First-principles data

Compound & Space group & Case & Functional & Remark & Result \\
\hline
B2 MnPd & - & Si-for-Pd substitution, substituted fraction x = 1/16 & BEEF-vdW & - & electronic DOS in a window of about ±0.4 eV centered on the Fermi energy 0.621 states/eV per atom; total magnetization of the cell 0.000 Bohr magnetons; largest on-site spin moment 3.952 Bohr magnetons \\
MgMoPt6 & P4/mmm & Al-for-Mg substitution, substituted fraction x = 1/4 & HSE06 & - & electronic DOS in a window of about ±0.4 eV centered on the Fermi energy 0.477 states/eV per atom \\
V3As2 & P4/m & Ga substituting for As (8-fold site), 1 in 16 & r²SCAN & doubtful & electronic DOS in a window of about ±0.4 eV centered on the Fermi energy 0.549 states/eV per atom; DOS spin polarization near E_F 13.49 %; total magnetization of the cell 7.84 Bohr magnetons; largest on-site spin moment 1.940 Bohr magnetons \\
Y2Rh5P2 & P4/mmm & neutral Rh vacancy (14-fold site), supercell size: 36 atoms & r²SCAN & - & electronic DOS in a window of about ±0.4 eV centered on the Fermi energy 0.416 states/eV per atom \\